{"formula": "Au3 Sr1", "sg": "R-3m, rhombohedral", "case": "(10-10) facet, 12.1 Å film", "xc": "r2SCAN meta-GGA", "density of states within about 0.2 eV of the Fermi energy [states/eV per atom]": 0.258}
{"formula": "Cd1 Hg2 Te3", "sg": "F222, orthorhombic", "case": "(110) facet, 4.5 Å film", "xc": "HSE06 hybrid DFT", "remark": "doubtful", "density of states within about 0.2 eV of the Fermi energy [states/eV per atom]": 0.261}
{"formula": "Fe3 Ga2", "case": "(10-11) slab, about 8 Å thick", "xc": "r2SCAN meta-GGA", "density of states within about 0.2 eV of the Fermi energy [states/eV per atom]": 0.566, "near-EF spin polarization [%]": -33.37, "largest atomic spin magnetic moment [μB]": 2.838}
{"formula": "In1 Nb1 Ti2", "sg": "P4/mmm, tetragonal", "xc": "DFT (PBEsol)", "density of states within about 0.2 eV of the Fermi energy [states/eV per atom]": 0.995, "average band velocity magnitude at EF [10⁵ m/s]": 3.271, "arithmetic mean of the Voigt and Reuss shear moduli [GPa]": 54.60, "Young's modulus (Voigt–Reuss–Hill average) [GPa]": 142.4, "elastic stiffness constant C11 [GPa]": 176.6, "elastic stiffness constant C12 [GPa]": 107.9}